DFT results

formula, system, theory, remark, result
reaction Pt(CH3)3(Cp)* → Pt(cyclo[CCHCHCHCH])(CH3)3* + H* on Si-terminated PtSi(011) (axes b < a < c), -, harmonic transition-state theory on rev-vdW-DF2, this method missed its lab check on barriers, "log10(kf/s⁻¹) at 200 °C 6.9; log10(kf/s⁻¹) at 300 °C 7.9; log10(kf/s⁻¹) at 400 °C 8.5; log10(k_rev/s⁻¹) at 300 °C, per site at unit coverages -5.4; log₁₀ of the surface reaction probability per collision from the gas phase at 300 °C -3.2"
"decomposition CH3NH2* → CH2NH2* + H* over Ni-terminated δ-Ni2Si(100), indexed with b < a < c", -, harmonic transition-state theory on optB88-vdW//rev-vdW-DF2, the same calculation in rev-vdW-DF2 missed its lab check on barriers, "log10(kf/s⁻¹) at 200 °C 1.3; log10(kf/s⁻¹) at 300 °C 3.1; log10(kf/s⁻¹) at 400 °C 4.4; log10(k_rev/s⁻¹) at 300 °C, per site at unit coverages 8.5; log₁₀ of the surface reaction probability per collision from the gas phase at 300 °C -1.4"
the reaction CHNH2* → NH2* + CH* on W(110), -, harmonic transition-state theory on RPBE//rev-vdW-DF2, -, "log10(kf/s⁻¹) at 200 °C 9.1; log10(kf/s⁻¹) at 300 °C 9.9; log10(kf/s⁻¹) at 400 °C 10.5; log10(k_rev/s⁻¹) at 300 °C, per site at unit coverages -4.4"
"loss of one H atom from adsorbed H2O2 to the Rh(111) surface, leaving OOH* and H*", -, harmonic transition-state theory on r2SCAN+rVV10//rev-vdW-DF2, "the same calculation in rev-vdW-DF2 missed its lab check on barriers; only an estimate, as no saddle converged; the slab's lower magnetic state isn't used; further bonds break past the saddle", log10(kf/s⁻¹) at 200 °C 9.2; log10(kf/s⁻¹) at 300 °C 9.7; log10(kf/s⁻¹) at 400 °C 10.0; log₁₀ of the surface reaction probability per collision from the gas phase at 300 °C 0.0
splitting of chemisorbed BBB into adsorbed B2 and a boron adatom on Al-terminated θ-CuAl2(001), -, harmonic transition-state theory on RPBE//rev-vdW-DF2, the saddle has no imaginary mode on a rigid slab, "log10(kf/s⁻¹) at 200 °C 6.3; log10(kf/s⁻¹) at 300 °C 7.5; log10(kf/s⁻¹) at 400 °C 8.3; log10(k_rev/s⁻¹) at 300 °C, per site at unit coverages 7.8"
step in which adsorbed CHCCHC and adsorbed O react to give adsorbed CCHCC and adsorbed OH on Ir(211), -, harmonic transition-state theory on optB88-vdW//rev-vdW-DF2, the same calculation in rev-vdW-DF2 missed its lab check on barriers, "log10 of the forward reaction rate per site in s⁻¹ at unit coverages and 200 °C -3.5; log10 of the forward reaction rate per site in s⁻¹ at unit coverages and 300 °C -0.6; log10 of the forward reaction rate per site in s⁻¹ at unit coverages and 400 °C 1.5; log10(k_rev/s⁻¹) at 300 °C, per site at unit coverages 3.0"
"loss of one H atom from adsorbed Ru(C2H5) to the Ru(10-15) surface, leaving Ru(CH3CH)* and H*", -, harmonic transition-state theory on rev-vdW-DF2, this method missed its lab check on barriers, "log10(kf/s⁻¹) at 200 °C 9.8; log10(kf/s⁻¹) at 300 °C 10.3; log10(kf/s⁻¹) at 400 °C 10.8; log10(k_rev/s⁻¹) at 300 °C, per site at unit coverages 7.0"
the reaction CH3CH* → CH3C* + H* on Si-terminated ZrSi2(021) (axes c < a < b), -, harmonic transition-state theory on RPBE//rev-vdW-DF2, -, "log10(kf/s⁻¹) at 200 °C 5.1; log10(kf/s⁻¹) at 300 °C 6.5; log10(kf/s⁻¹) at 400 °C 7.4; log10(k_rev/s⁻¹) at 300 °C, per site at unit coverages 3.5"
"loss of one H atom from adsorbed BH2 to the Co(0001) surface, leaving BH* and H*", -, harmonic transition-state theory on RPBE//rev-vdW-DF2, -, "log10(kf/s⁻¹) at 200 °C 12.0; log10(kf/s⁻¹) at 300 °C 12.3; log10(kf/s⁻¹) at 400 °C 12.5; log10(k_rev/s⁻¹) at 300 °C, per site at unit coverages 11.9"
the reaction Co(EtCp)2* → Co(EtCp)* + (EtCp)* on Si-terminated CoSi2(111), -, harmonic transition-state theory on RPBE//rev-vdW-DF2, the saddle is mainly another motion than the bond's breaking, "log10(kf/s⁻¹) at 200 °C -8.9; log10(kf/s⁻¹) at 300 °C -4.9; log10(kf/s⁻¹) at 400 °C -2.1; log10(k_rev/s⁻¹) at 300 °C, per site at unit coverages -10.7; log₁₀ of the surface reaction probability per collision from the gas phase at 300 °C -20.3"
reaction Al(N(CH3)2)2(iPr-amd)* → Al(N(CH3)2)(iPr-amd)* + N(CH3)2* on Al/Ni-terminated NiAl(110), "iPr-amd: N,N'-diisopropylacetamidinate", harmonic transition-state theory on rev-vdW-DF2, this method missed its lab check on barriers, "log10(kf/s⁻¹) at 200 °C 9.0; log10(kf/s⁻¹) at 300 °C 9.5; log10(kf/s⁻¹) at 400 °C 9.9; log10(k_rev/s⁻¹) at 300 °C, per site at unit coverages 5.9; log₁₀ of the surface reaction probability per collision from the gas phase at 300 °C 0.0"
dissociation of cyclic CH(SiI2)CHCHCHCH* into (Cp)* + SiI2* on Ni/Si-terminated NiSi(111), -, harmonic transition-state theory on RPBE//rev-vdW-DF2, -, log10(kf/s⁻¹) at 200 °C 8.0; log10(kf/s⁻¹) at 300 °C 9.1; log10(kf/s⁻¹) at 400 °C 9.8
Al(CH3)2Cl(ads) + TiCl4(ads) → Al(CH3)2Cl2(ads) + TiCl3(ads) on Al-terminated γ-TiAl(110), -, harmonic transition-state theory on rev-vdW-DF2, "this method missed its lab check on barriers; only an estimate, as no saddle converged", "log10 of the forward reaction rate per site in s⁻¹ at unit coverages and 200 °C 2.9; log10 of the forward reaction rate per site in s⁻¹ at unit coverages and 300 °C 4.7; log10 of the forward reaction rate per site in s⁻¹ at unit coverages and 400 °C 6.0; log10(k_rev/s⁻¹) at 300 °C, per site at unit coverages 7.4"
SiFN(CH3)2* → SiN(CH3)2* + F* on Ru/Si-terminated RuSi(110) with the CsCl structure, -, harmonic transition-state theory on RPBE//rev-vdW-DF2, -, "log10(kf/s⁻¹) at 200 °C 7.7; log10(kf/s⁻¹) at 300 °C 8.9; log10(kf/s⁻¹) at 400 °C 9.7; log10(k_rev/s⁻¹) at 300 °C, per site at unit coverages 10.5"
dissociation of adsorbed CH into C and H adatoms on the Si-terminated NbSi2(10-12) surface, -, harmonic transition-state theory on r2SCAN+rVV10//rev-vdW-DF2, the same calculation in rev-vdW-DF2 missed its lab check on barriers, "log10(kf/s⁻¹) at 200 °C -3.5; log10(kf/s⁻¹) at 300 °C -0.6; log10(kf/s⁻¹) at 400 °C 1.5; log10(k_rev/s⁻¹) at 300 °C, per site at unit coverages 4.4"
*SiBr2Cl2 → *SiBr2Cl + *Cl on Mo5Si3(110) (Si-terminated), -, harmonic transition-state theory on rev-vdW-DF2, this method missed its lab check on barriers, "log10(kf/s⁻¹) at 200 °C 7.6; log10(kf/s⁻¹) at 300 °C 8.5; log10(kf/s⁻¹) at 400 °C 9.1; log10(k_rev/s⁻¹) at 300 °C, per site at unit coverages -5.9; log₁₀ of the surface reaction probability per collision from the gas phase at 300 °C -4.8"